crystal & symmetry & case & theory & result \\
\hline
rhombohedral GeSe & - & temperature: 300, bands: hse06, carriers: holes, doping: 19 & AMSET without the carriers' screening of phonons (r²SCAN's bands fitted to HSE06's, with spin-orbit coupling) & rate at which polar phonons scatter holes in the pure crystal at 300 K 27.9 per ps; Seebeck coefficient with 10¹⁹ holes per cm³ at 300 K by AMSET 302 μV/K \\
HfGeI$_6$ & R3, rhombohedral & - & Meep, on r²SCAN with the gap of HSE06 & wire-grid extinction ratio at 193 nm 23.1 dB; wire-grid transmittance at 193 nm 28 % \\
LiMgAgZnAs$_2$ & P$\bar{4}$m2, tetragonal & - & DFT (r2SCAN) & formation energy -0.47 eV per atom \\
L21 Co$_2$TaSn & - & - & DFT (r2SCAN) & volume 14.5 Å³ per atom \\
Ta3MnFe4Sb4 & P-43m & - & DFT (r2SCAN) & largest atomic moment 3.65 μB; magnetisation 0.00 T; lead of parallel spins over the best other order -6 meV per magnetic atom \\
Y$_2$NbC$_2$ & P$\bar{3}$m1, trigonal & - & vdW-DF3-opt2 & net magnetic moment 0.00 μB per atom \\
Ti$_5$ON$_4$ & P6$_3$/mmc, hexagonal & - & DFT (r2SCAN) & net magnetic moment 0.00 μB per atom \\
SrLaZrTaO$_4$N$_2$ & Pc, monoclinic & - & hybrid DFT (HSE06) & volume 13.5 Å³ per atom \\